Simulation summary

r2SCAN+D3(BJ) gives ordered Bi2S0.5Te2.5 (#8) (+0.75% shear deformation between [010] and [001]) an electron effective mass m* of 0.17 m_0.
SCAN+rVV10 gives Na2PbHfSe4 (P2/m) (remark: doubtful) an electron effective mass m* of 0.56 m_0.
mBJ predicts that Na4SO5 (#79) has an electron effective mass m* of 0.94 m_0.
PBEsol gives MgZnS2 (Pmc21) (-2.4% uniaxial strain along [010]) an electron effective mass m* of 0.22 m_0.
PBEsol gives Ca3Ga3Si2SbO14 (P321) an electron effective mass m* of 0.45 m_0.
r2SCAN predicts that PbTl2Br4 (#12) (-2.4% uniaxial strain parallel to [100]) has an electron effective mass m* of 0.30 m_0.
MS-B86bl gives BaP2O4H4 (#68) (under uniaxial strain of +1% in the [001] direction, other dimensions fixed) an electron effective mass m* of 0.74 m_0.
vdW-DF2 gives C2H7N3O2 (#2) an electron effective mass m* of 3.21 m_0.
HLE16 gives InScN2 (P-3m1) an electron effective mass m* of 0.22 m_0.
mTASK gives Sr2CN2F2 (#164) an electron effective mass m* of 0.65 m_0.
r2SCAN+rVV10 predicts that Ge4SSe3 (Pm) (+1% uniaxial strain along [010]) has an electron effective mass m* of 0.26 m_0.
WC gives Cd2Pb2SSe3 (#8) (remark: doubtful) an electron effective mass m* of 0.20 m_0.
r2SCAN gives OsRb4O4 (#12) (remark: doubtful) an electron effective mass m* of 3.71 m_0.
HSE06 predicts that chalcopyrite-type zinc germanium phosphide (-0.5% (110) biaxial strain) has an electron effective mass m* of 0.33 m_0.
HSE06 predicts that Au2SrSe2 (#15) has an electron effective mass m* of 0.28 m_0.
PBEsol gives silver gallium selenide (AgGaSe2) (#72) (remark: doubtful) an electron effective mass m* of 0.38 m_0.